| crystal | symmetry | theory | result |
|---|---|---|---|
| SrIrGa3Al | Pmma | r²SCAN | perceptual lightness L* 79; color coordinate a* 0.00; b* (CIELAB color) -1; CIELAB chroma C* 1 |
| CsKVCl6 | Cm | r2SCAN+U+rVV10 shifted to the HSE06 gap | n(589 nm) at 28° from the a axis 2.01; principal refractive index at 589 nm (axis inclined 28° to c) 2.07; refractive index along the b axis at 589 nm 2.07 |
| CaBi3 | Cmcm | r2SCAN+rVV10 | resistivity–mean free path product along the worst axis 19.4 ×10⁻¹⁶ Ω m² |
| Pu2SeS2 | Immm | r2SCAN+rVV10 | effective mass of electrons 20.00 m0 |